Computed values

## bare Ir(111), band of the skeletal bend at Ti bonded to three Ir and three N (one mode per cell) at the reacting site after the step Ti(NMe2)4 → Ti(NMe2)3* + NMe2*, 1.0 nm² cell
r²SCAN+rVV10 results
remark: the product may have lower forms
share of the named motion in the band: 23 %

## α-cristobalite SiO2(101) with 4.9 single silanols per nm², band of the torsion of OH bonded to Si (one mode per cell) at the reacting site before the step Hf-O-H* + TiCl4 → Hf-O-TiCl3* + HCl (earlier: HfCl4 binds at O-H and loses Cl as HCl, then H2O replaces the grafted group's Cl with OH, releasing HCl (three times)), 1.6 nm² cell
r²SCAN+rVV10 results
share of the named motion in the band: 76 %

## (0001) surface of β-Si₃N₄ bearing 6.0 NH₂ and 6.0 NH per square nanometer, band of the wag of CH2 bonded to C and Si (mixed with the bend of NH bonded to two Si; one mode per cell) at the reacting site after the step N-H* + Si(nPr)(OMe)3 → N-Si(nPr)(OMe)2* + MeOH, in-plane cell area of 1.5 nm²
r²SCAN+rVV10 results
remark: the product may have lower forms
share of the named motion in the band: 45 %

## otherwise pristine 2×1-reconstructed silicon (001) surface, band of the Si-Si stretch of Si bonded to two Si (mixed with the motion of the slab's own bonds; one mode per cell) at the reacting site after the step SiH2* → Si* + H2(g) (bridging the two atoms of one dimer (Si and Si)), in-plane cell area of 2.4 nm²
r²SCAN+rVV10 results
remark: the product may have lower forms
share of the named motion in the band: 78 %

## (2×2)-O/Ru(0001), 0.25 ML in hcp hollow sites, band of the bend of CH bonded to two C and Ru (mixed with the C-C stretch of CH bonded to two C and Ru; the highest in wavenumber of 5 such; 3 modes per cell) at the reacting site after the step RuCp2 → C10H9Ru* + H* (RuCp2 dissociates at a C-H bond of a ring), in-plane cell area of 1.0 nm²
r²SCAN+rVV10 results
remark: the product may have lower forms
share of the named motion in the band: 55 %